Si-C bond oxidation of Si(OH)F2-CH2SiH3 (cluster model for SiC or SiCO) by aqueous H2SO5 (3 additional explicit water molecules, 1 M preassociated etchant, stepwise oxidation) was studied in LC-ωPBE-D3(BJ)/SMD//B3LYP-D4 (remark: this method missed its lab check; the change with temperature is unreliable), where its log10 of the per-bond transition state theory rate in s⁻¹ at 80 °C with 1 M preformed etchant complex equals -11.0 and its log10 of the per-bond transition state theory rate in s⁻¹ at 130 °C with 1 M preformed etchant complex equals -9.1.

Within r2SCAN-D4/SMD//B3LYP-D4, the Si-Si bond scission of the C-doped Si model cluster SiF3-SiH2CH3 by HF2⁻ in water (3 additional explicit water molecules, 1 M etchant, associative mechanism) (remark: this method missed its lab check; the change with temperature is unreliable) is found to have a log10 of the per-bond transition state theory rate in s⁻¹ at 80 °C in 1 M etchant of 1.7.

Within ωB97M-V/C-PCM//B3LYP-D4, NH2O⁻ attack on a Ge(SiH3)3-SiH3 cluster representing SiGe with Ge–Si bond rupture in aqueous medium (with 3 extra water molecules treated explicitly, 1 mol L⁻¹ etchant, direct pathway involving no adduct) (remark: this method missed its lab check; the change with temperature is unreliable; rough, as its top isn't a saddle; ωB97M-V's barriers for Ge and SiGe are far above those from measured etch rates) is found to have a log10 of the per-bond transition state theory rate in s⁻¹ at 80 °C in 1 M etchant of -8.0.

Within LC-ωPBE-D3(BJ)/SMD//B3LYP-D4, the aqueous cleavage of the Si-N bond of Si(NH2)3-NH2 (a cluster model of silicon nitride) by H3PO4 (4 further explicit waters, etchant at 1 mol/L, associative path) (remark: this method missed its lab check; the change with temperature is unreliable; ωB97M-V's Si-N barriers are far below those from measured etch rates) is found to have a log10 of the per-bond transition state theory rate in s⁻¹ at 80 °C in 1 M etchant of 4.6 and a log10 of the per-bond transition state theory rate in s⁻¹ at 160 °C in 1 M etchant of 6.3.

Within ωB97M-V/C-PCM//B3LYP-D4, the cleavage of the Ge–Si bond by HF in water for the GeH2(SiH3)-SiH3 cluster model of SiGe (with 6 extra water molecules treated explicitly, 1 mol L⁻¹ etchant, direct pathway involving no adduct) (remark: this method missed its lab check; the change with temperature is unreliable; ωB97M-V's barriers for Ge and SiGe are far above those from measured etch rates) is found to have a log10 of the per-bond transition state theory rate in s⁻¹ at 80 °C in 1 M etchant of -14.9.

Within ωB97M-V/C-PCM//B3LYP-D4, the aqueous cleavage of the Si-O bond of SiF3-OSi(OH)3 (a cluster model of SiO2) by HF2⁻ (4 further explicit waters, etchant at 1 mol/L, associative path) (remark: this method missed its lab check; the change with temperature is unreliable) is found to have a log10 of the per-bond transition state theory rate in s⁻¹ at 80 °C in 1 M etchant of 9.0.

the Si–O bond-breaking reaction of HF with the titanium silicate cluster Si(OH)3-OTi(OH)3 in water (3 additional explicit water molecules, 1 M etchant, associative mechanism) was studied in LC-ωPBE-D3(BJ)/SMD//B3LYP-D4 (remark: this method missed its lab check; the change with temperature is unreliable; the metal has fewer neighbors than in many solids, so may react far more easily than its film; the metal may hold too few waters; forms with a further bridge, which can be much lower, were left out), where its log10 of the per-bond transition state theory rate in s⁻¹ at 80 °C in 1 M etchant equals 5.6.

Within PBE0-D3(BJ)/SMD//B3LYP-D4, the aqueous-phase hydrolysis of the Si-O linkage by water in the Si(OH)2F-OSiH3 cluster representing SiO2 (without additional explicit water molecules, etchant 1 mol L⁻¹, associative route) (remark: this method missed its lab check; the change with temperature is unreliable) is found to have a log10 of the per-bond transition state theory rate in s⁻¹ at 80 °C in pure H2O of -6.1 and a log10 of the per-bond transition state theory rate in s⁻¹ at 160 °C in pure H2O of -3.5.